First-principles data

1. orthorhombic Sr7Ag2Au2 in Imm2: r2SCAN average net Bader charge per Sr atom 1.17 e, average net Bader charge per Ag atom -1.85 e, average net Bader charge per Au atom -2.24 e
2. tetragonal Bi2NiO6 in P42/mnm: r²SCAN+U average net Bader charge per Bi atom 2.63 e, average net Bader charge per Ni atom 1.42 e, average net Bader charge per O atom -1.11 e
3. orthorhombic Mg3Ir2Si3 in Pnma: r2SCAN average net Bader charge per Mg atom 1.61 e, average net Bader charge per Ir atom -3.09 e, average net Bader charge per Si atom 0.45 e
4. NaCl-type neptunium bismuthide: r²SCAN+rVV10 average net Bader charge per Np atom 1.45 e, average net Bader charge per Bi atom -1.45 e
5. orthorhombic Ba4SbAsO in Cmcm: r²SCAN+rVV10 average net Bader charge per Ba atom 1.33 e, average net Bader charge per Sb atom -1.90 e, average net Bader charge per As atom -1.92 e, average net Bader charge per O atom -1.48 e
6. tetragonal CrNi in P4/mmm: r2SCAN average net Bader charge per Cr atom 0.58 e, average net Bader charge per Ni atom -0.58 e
7. monoclinic K2Cr(CO3)(PO4) in P21/m: r²SCAN+U average net Bader charge per K atom 0.88 e, average net Bader charge per Cr atom 1.93 e, average net Bader charge per C atom 2.37 e, average net Bader charge per P atom 3.87 e, average net Bader charge per O atom -1.42 e
8. tetragonal ordered Rh2ZnIn0.5Ga0.5 in P4/mmm: r2SCAN average net Bader charge per Rh atom -0.58 e, average net Bader charge per Zn atom 0.48 e, average net Bader charge per In atom 0.73 e, average net Bader charge per Ga atom 0.63 e
9. monoclinic MnC6O2N6H8 in C2/m: r²SCAN+rVV10 average net Bader charge per Mn atom 1.62 e, average net Bader charge per C atom 1.33 e, average net Bader charge per O atom -1.21 e, average net Bader charge per N atom -1.45 e, average net Bader charge per H atom 0.19 e
10. tetragonal Y4NS3 in I4/mmm: r2SCAN average net Bader charge per Y atom 1.76 e, average net Bader charge per N atom -2.03 e, average net Bader charge per S atom -1.67 e
11. tetragonal ordered SrAg2Sn0.5Ge1.5 in P-4m2: r2SCAN average net Bader charge per Sr atom 1.42 e, average net Bader charge per Ag atom -0.43 e, average net Bader charge per Sn atom 0.05 e, average net Bader charge per Ge atom -0.39 e
12. rhombohedral Y3RhO6 in R-3: r2SCAN average net Bader charge per Y atom 2.22 e, average net Bader charge per Rh atom 1.32 e, average net Bader charge per O atom -1.33 e
13. tetragonal Ta2NbRh in P42/mmc: r2SCAN average net Bader charge per Ta atom 0.58 e, average net Bader charge per Nb atom 0.67 e, average net Bader charge per Rh atom -1.82 e
14. monoclinic potassium germanium bromide in P21/m: r²SCAN+rVV10 average net Bader charge per K atom 0.86 e, average net Bader charge per Ge atom 0.93 e, average net Bader charge per Br atom -0.60 e
15. Cs2Ce3S6 in C2/m: r²SCAN+rVV10 average net Bader charge per Cs atom 0.82 e, average net Bader charge per Ce atom 1.94 e, average net Bader charge per S atom -1.24 e
16. Ca2AgAl3 in P63/mmc: r2SCAN average net Bader charge per Ca atom 1.30 e, average net Bader charge per Ag atom -1.58 e, average net Bader charge per Al atom -0.34 e
17. Cr2O5 in P212121: r²SCAN+U average net Bader charge per Cr atom 2.17 e, average net Bader charge per O atom -0.87 e
18. fluorite neptunium(IV) oxide: r²SCAN+U average net Bader charge per Np atom 2.57 e, average net Bader charge per O atom -1.28 e
19. tetragonal KLiSn in I4/mmm: r2SCAN average net Bader charge per K atom 0.73 e, average net Bader charge per Li atom 0.85 e, average net Bader charge per Sn atom -1.59 e
20. rhombohedral CaMgAg4Al2 in R-3m: r2SCAN average net Bader charge per Ca atom 1.39 e, average net Bader charge per Mg atom 1.60 e, average net Bader charge per Ag atom -1.11 e, average net Bader charge per Al atom 0.73 e
21. triclinic Zr7S12 in P-1: r2SCAN average net Bader charge per Zr atom 2.04 e, average net Bader charge per S atom -1.19 e
22. tetragonal Sr2Ca2In2N in I41/amd: r2SCAN average net Bader charge per Sr atom 1.27 e, average net Bader charge per Ca atom 1.35 e, average net Bader charge per In atom -1.57 e, average net Bader charge per N atom -2.08 e
23. Sr2Ag3Zn2 in C2/m: r2SCAN average net Bader charge per Sr atom 1.32 e, average net Bader charge per Ag atom -0.69 e, average net Bader charge per Zn atom -0.29 e
24. monoclinic thorium tellurite in P21/c: r2SCAN average net Bader charge per Th atom 2.90 e, average net Bader charge per Te atom 2.38 e, average net Bader charge per O atom -1.28 e